{"formula": "CdZn4S2Te3", "sg": "R3m", "xc": "HSE06", "formation energy [eV per atom]": -0.69}
{"formula": "Ga₃Bi₃Te₄Se₂", "sg": "P1̄", "xc": "PET-OMAD-S (machine-learned potential)", "formation energy [eV per atom]": -0.24}
{"formula": "Mo₄SSe₅Te₂", "sg": "Pm", "xc": "r2SCAN+SOC", "remark": "doubtful: it includes the strain energy of another functional's geometry", "formation energy [eV per atom]": -0.63}
{"formula": "BaFe₂Se₄", "sg": "I4/m", "xc": "MACE-MPA-0 (machine-learned potential)", "remark": "not the ground state", "formation energy [eV per atom]": -0.72}